Calculations on (NH4)2Ni(H2P2O7)2·2H2O (P-1, triclinic) with r²SCAN+U+rVV10 yield an average Bader volume of N of 15.7 Å^3, an average Bader volume of H of 1.9 Å^3, an average Bader volume of Ni of 8.7 Å^3, an average Bader volume of P of 2.9 Å^3 and an average Bader volume of O of 16.4 Å^3.
With r²SCAN+rVV10, we obtain for Cl6LiNp (C2/m, monoclinic) an effective hole mass along the crystallographic c axis of 3.0 mₑ and a b-axis hole mass mh,b of 30 mₑ.
Calculations on CdMnIn4S8 (P-4) with r²SCAN+rVV10 yield a distance between the nearest manganese and sulfur atoms of 2.42 Å, a distance between the nearest indium and sulfur atoms of 2.47 Å and a distance between the nearest cadmium and sulfur atoms of 2.53 Å.
With r²SCAN, we obtain for CuRu2Y4 (R-3m, rhombohedral) a cell volume per atom of 22.4 Å3/atom.